DFT results

According to r²SCAN+U, Pb(VO)₂(PO₄)₂ in P2₁/c has an electrons per atom (filled shells, P 3p) of 1.0, a band centre from the valence band top (filled shells, P 3p) of -6.55 eV, an electrons per atom (filled shells, O 2p) of 4.9 and a band centre from the valence band top (filled shells, O 2p) of -4.13 eV. At the r²SCAN level, the 193Ir Mössbauer spectrum of MgTi2CrIr2Al2 in P-4m2 shows a mean isomer shift against Ir metal of 0.97 mm/s. According to r²SCAN, V₃P in I4̄ has an electrons per atom (filled shells, V 3d) of 4.0, a band centre from the Fermi level (filled shells, V 3d) of -1.84 eV, an electrons per atom (filled shells, P 3p) of 3.8 and a band centre from the Fermi level (filled shells, P 3p) of -5.09 eV. At the r²SCAN level, NiSn₆Bi in C2/m shows a volume of 28.9 Å³ per atom. At the r²SCAN level, CaAgGa2 in Pnma shows a states at the Fermi level per eV per atom of its element (Ca 3d) of 0.31, a states at the Fermi level per eV per atom of its element (Ag 4d) of 0.056, a states at the Fermi level per eV per atom of its element (Ga 4s) of 0.027 and a states at the Fermi level per eV per atom of its element (Ga 4p) of 0.40. At the r²SCAN level, SrCa₂ZnF₈ in P2/m (remark: elastically unstable) shows an elastic constant (C44) of -4.2 GPa, an elastic constant (C55) of 26.4 GPa, an elastic constant (C66) of 50.0 GPa, an elastic constant (C15) of 3.7 GPa, an elastic constant (C25) of 7.1 GPa and an elastic constant (C35) of -1.8 GPa. At the r²SCAN+rVV10 level, LaGaBi₂ in P4/mmm (remark: metallic, and in good metals electrons carry most of the heat) shows a bulk over shear modulus of 3.01, a longitudinal sound speed of 2.97 km/s, a transverse sound speed of 1.43 km/s, a mean sound speed of 1.60 km/s, a Debye temperature of 157 K and a minimum lattice thermal conductivity of 0.35 W/(m K). According to r²SCAN, CoPd in Cmmm has an interband ε2 (3 eV) of 14 and an interband ε2 (5 eV) of 5.6. At the r²SCAN+rVV10 level, K₂Pb₂Te₂Se in C2/m shows an electron effective mass of 0.47 electron masses. At the r²SCAN+rVV10 level, KGeBr₃ in Pna2₁ shows a formation energy of -1.16 eV per atom. At the r²SCAN+rVV10 level, C₆H₁₁ClNO₂Rh in P1̄ shows a hole mass (at 7° from a) of 16 m_e. At the r²SCAN+rVV10 level, MnAuTe₄ in P2/m shows an elastic constant (C46) of -10.5 GPa. According to r²SCAN, Y₄Pd₁₅In in P4/mmm has a permittivity at 633 nm (ε1) of 13 and a permittivity at 633 nm (ε2) of 19. According to r²SCAN+U, ZnFeVO₄ in C2/m has an electron mass (at 10° from the normal to the ab plane) of 1.2 m_e, an electron mass (along b) of 2.5 m_e and an electron mass (at 10° from a) of 5.0 m_e. At the r²SCAN level, ScNi₉Sb₂ in P4/mmm shows a shear modulus of 83.2 GPa, a Young's modulus of 216 GPa, a Poisson ratio of 0.30, a density of 9.05 g/cm³, a hydrostatic bulk modulus of 180 GPa and a universal anisotropy index of 0.22. According to r²SCAN, NaPHSe3 in C2/m has a formation energy of -0.41 eV per atom. At the r²SCAN level, K2BaPu3O12 in P-1 shows a net spin moment (with spin-orbit coupling) of 1.87 μB per formula unit. At the r²SCAN level, CaYZnIn in F4̄3m shows an electrons per atom (filled shells, Y 4d) of 2.3, a band centre from the Fermi level (filled shells, Y 4d) of -1.92 eV, an electrons per atom (filled shells, Zn 3d) of 10, a band centre from the Fermi level (filled shells, Zn 3d) of -7.37 eV, an electrons per atom (filled shells, In 5s) of 1.4 and a band centre from the Fermi level (filled shells, In 5s) of -5.73 eV. According to r²SCAN, KSb4O6I in P6/mmm has a quadrupole coupling size (Sb) of 402 MHz, a highest NQR line (Sb) of 121 MHz, a field gradient Vzz (O) of 7.88 ×10²¹ V/m², a field gradient's asymmetry (O) of 0.73, a quadrupole coupling size (O) of 4.88 MHz and a highest NQR line (O) of 1.35 MHz. At the r²SCAN level, KCuUS₄ in P1̄ shows an energy above hull of 45 meV/atom, a cohesive energy of 4.39 eV/atom, a density of 4.77 g/cm³ and a formation energy with spin-orbit coupling of -1.253 eV/atom. At the r²SCAN level, Ti₄AgBi in Cmmm shows a nearest neighbours (Ti–Ti) of 2.77 Å, a nearest neighbours (Ti–Ag) of 2.90 Å and a nearest neighbours (Ti–Bi) of 2.90 Å. At the r²SCAN level, TaNbMoRh in P4mm shows a plasma frequency of 5.05 eV, a rms Fermi velocity of 4.68 ×10⁵ m/s, a resistivity times mean free path of 9.67 ×10⁻¹⁶ Ω m², a lowest plasma frequency of 4.97 eV, a highest plasma frequency of 5.09 eV and a resistivity times mean free path along best axis of 9.26 ×10⁻¹⁶ Ω m². According to r²SCAN, KScW₂O₈ in C2/c has a mean Bader basin volume (K) of 17.3 Å³, a mean Bader basin volume (Sc) of 8.7 Å³, a mean Bader basin volume (W) of 9.0 Å³ and a mean Bader basin volume (O) of 13.1 Å³. At the r²SCAN level, Y₄Ni₂GaGe₄ in C2/m shows an electrons per atom (filled shells, Ga 4p) of 2.1, a band centre from the Fermi level (filled shells, Ga 4p) of -2.66 eV, an electrons per atom (filled shells, Ge 4s) of 1.3, a band centre from the Fermi level (filled shells, Ge 4s) of -8.96 eV, an electrons per atom (filled shells, Ge 4p) of 3.1 and a band centre from the Fermi level (filled shells, Ge 4p) of -2.93 eV. At the r²SCAN level, TiNb₃Al₂C₂ in P3m1 shows a unscreened plasma energy of free electrons of 3.66 eV, a least unscreened plasma energy over polarisations of 1.92 eV, a lowest plasmon of 19.10 eV, a sunlight absorbed by an opaque piece of 48 %, a daylight through a 10 nm film of 29 % and a width of hyperbolic range of 0.00 eV. According to r²SCAN, YNi₂Al₂ in P4/nmm has a colour CIELAB (L*) of 81, a colour CIELAB (a*) of 0.00, a colour CIELAB (b*) of 8 and a colour CIELAB (C*) of 8. According to r²SCAN, YSc₃Cu₂ in Pmc2₁ has a magnetisation of 0.15 T and a spin polarisation at Fermi level of 39 %. At the r²SCAN level, V₁₂FeAl₃ in Pmmm shows an electrons per atom (filled shells, V 3d) of 4.0, a band centre from the Fermi level (filled shells, V 3d) of -1.50 eV, an electrons per atom (filled shells, Fe 3d) of 6.8, a band centre from the Fermi level (filled shells, Fe 3d) of -2.35 eV, an electrons per atom (filled shells, Al 3p) of 2.6 and a band centre from the Fermi level (filled shells, Al 3p) of -2.66 eV. At the r²SCAN level, WIr₂ in Cmcm shows a volume of 14.6 Å³ per atom. At the r²SCAN level, Ti₅Ta₂Pd in Fmm2 shows a volume of 16.8 Å³ per atom. According to r²SCAN, Ag₃Zn in Pmmn has a formation energy of -0.01 eV per atom. At the r²SCAN+rVV10 shifted to the HSE06 gap level, C₆H₁₄N₈NiO₂ in P2₁/c shows an onset of direct absorption at 1 per μm of 3.04 eV, a calculated onset above band gap of 0.16 eV, an onset of direct absorption at 10 per μm of 3.14 eV, a direct absorption at 589 nm of 0.00 per μm and an efficiency of an ideal solar cell 0.5 μm thick by direct absorption of 3.2 %.